Computed values

Crystal; Space group; System; Theory; Remark; Result
Bi3InTe6; R-3m; -; r²SCAN+rVV10; -; volume 34.2 Å³ per atom
WO(P₂O₇); C2/m, monoclinic; -; r²SCAN+rVV10; -; bulk modulus 65 GPa
ZnBeO2; I-42d; -; r²SCAN+rVV10; -; formation energy -2.30 eV per atom
Ta₃Ga₂ intermetallic; P4/mbm, tetragonal; -; r2SCAN meta-GGA; -; formation energy -0.36 eV per atom
Al₃BC₃; P6₃cm, hexagonal; V_Al⁰ center, Al-rich; r2SCAN meta-GGA; -; formation energy 6.00 eV
SrGa4O7; C2/c; (100) surface; learned potential, on a structure that it relaxed and DFT didn't; -; adsorption energy of F by a learned potential, on a structure that it relaxed and DFT didn't 1.17 eV
Li₄Sr₃Si₂N₆; C2/m, monoclinic; -; r²SCAN+rVV10; -; formation energy -1.12 eV per atom
La3Tb; I4/mmm; -; r2SCAN meta-GGA; -; "shear modulus 11 GPa; Young's modulus 29 GPa"
titanium aluminum germanide Ti₂AlGe₃; Amm2, orthorhombic; (0 0 1) slab; RPBE; on the first side of (001), next to Ge and Ti; barrier to splitting gaseous N2 in RPBE 1.72 eV
Ag8Mg3Ga4NbF28; P1; -; r2SCAN meta-GGA; the magnetic order is undecided; "largest atomic moment 0.48 μB; magnetisation 0.02 T; lead of parallel spins over the best other order 0.0 meV per magnetic atom"
silver scandium selenide AgScSe₂; R3m, rhombohedral; -; r2SCAN meta-GGA; -; formation energy -1.27 eV per atom
Mg₂WPt₉ intermetallic; P4/mmm, tetragonal; -; r2SCAN meta-GGA; -; formation energy -0.53 eV per atom
tungsten molybdenum carbide W₂Mo₃C; P4₁32, cubic; no spin; r2SCAN meta-GGA; -; "density 13.09 g/cm³; cohesive energy 6.55 eV/atom; states at Fermi level 0.676 per eV per atom"
Te₂O₅; P2₁, monoclinic; P_Te center; the study of a defect (r²SCAN, along one configuration coordinate); -; "width of the defect's emission band at half its height, at 300 K 0.70 eV; defect's Huang-Rhys factor 30.3"
potassium niobium chloride K₂Nb₃Cl₉; C2/m, monoclinic; -; r²SCAN+rVV10; -; volume 24.8 Å³ per atom
Rb₂Na₁₆Ba intermetallic; R3m, rhombohedral; -; r²SCAN+rVV10; -; "shear modulus 3 GPa; Young's modulus 7 GPa"